Calculated properties

ordered Zr$_{0.75}$Ti$_{0.25}$O$_{2}$ in P1, no. 1 by r2SCAN+rVV10 => ΔH$_{f}$ -3.7 eV/atom
AsSe$_{2}$ (11$\bar{2}$) surface in C2, no. 5 by r2SCAN+rVV10 => surface energy 0.4 J m-2